Simulation summary

When the gas-phase dissociative ionization e⁻ + Mo(NtBu)2(NMe2) → Mo(NtBu)(NMe2)⁺ + NtBu + 2 e⁻ is calculated with ωB97M-V//ωB97X-D3(BJ) (remark: not checked against measurements; a ground state's spin is unsure), the thermochemical onset at 0 K is 11.01 eV.
When W substituting for In in cubic InP [F-43m, no. 216] (q = +1, S = 2/2, without phonon–carrier scattering, n_def = 1×10²⁰ cm⁻³) is calculated with HSE06 (partly with r2SCAN force constants) + T-matrix and Boltzmann transport (remark: the same calculation in r2SCAN missed its lab check on dopants that give free carriers; the defect's scattering is probably a little low; leaves out scattering by the defect's spin or reorientation), the average phonon-defect scattering rate at 0.5 THz due to force-constant changes only is 0.0076 ns⁻¹, the average phonon-defect scattering rate at 1 THz due to force-constant changes only is 0.29 ns⁻¹, the average phonon-defect scattering rate at 1.5 THz due to force-constant changes only is 4.1 ns⁻¹, the average phonon-defect scattering rate at 2 THz due to force-constant changes only is 24 ns⁻¹ and the average phonon-defect scattering rate at 3 THz due to force-constant changes only is 39 ns⁻¹.